At the HSE06 hybrid DFT level, the (01-15) surface of SrCaF4 (space group R-3m) (ending in F over Sr, from the bulk band edges) shows an E_vac − E_VBM of 8.57 eV. According to HSE06 hybrid DFT, rhombohedral Sr₂RhRuO₆(101̄4) surface (space group No. 148) (half a plane of O termination above half a plane of O and Sr₂RhRuO₂, from the bulk band edges) has an E_vac − E_VBM of 6.22 eV. According to r²SCAN+U, monoclinic NH₄NaMnP₂O₇·3H₂O(0 1 0) surface (space group No. 9) (H termination above 2 H, from the bulk band edges) has an E_vac − E_VBM of 5.19 eV. At the r²SCAN+rVV10 level, triclinic C₅H₁₆Cl₂MgO₉P₂(1 1̄ 0) surface (space group No. 2) (H (out of H₂O₃) termination above 2 H (out of H₃Cl), H (out of HO), C (out of CHP₂O), H (out of H₂O), C (out of CH), 2 H (out of H₂O₂), C (out of CH), H (out of 3 H), CO, 2 H (out of 3 H), H (out of CH), 2 O (out of H₂O₂), H (out of CH), HO (out of H₂O), HP₂O (out of CHP₂O), HOCl (out of H₄OCl), HO₃ (out of H₂O₃) and CCl, from the bulk band edges) shows an E_vac − E_VBM of 6.41 eV. According to r2SCAN meta-GGA, trigonal CaMn₂P₂(0001) surface (space group No. 164) (half a plane of Ca termination above P, from the bulk band edges) (remark: The ionisation energy lies outside the usual range, so it may be wrong) has an E_vac − E_VBM of 1.67 eV. At the HSE06 hybrid DFT level, the (100) surface of PNF2 (space group Cmc21) (ending in F over PN, from the bulk band edges) shows an E_vac − E_VBM of 8.56 eV. At the HSE06 hybrid DFT level, the (010) surface of Ba2CaIn2P4 (space group C2/m) (ending in Ba2CaIn2P4 over Ba2CaIn2P4, from the bulk band edges) shows an E_vac − E_VBM of 3.83 eV. According to r²SCAN+U, the (0 1 1) surface plane of wilhelmkleinite (ZnFe₂(AsO₄)₂(OH)₂) (0.5 H (out of OH) termination above half a plane of O, half a plane of Zn, half a plane of O, OH₀.₅ (out of OH), FeO, H, O, O, As, O, O, O, Fe and O, from the bulk band edges) has an E_vac − E_VBM of 7.19 eV.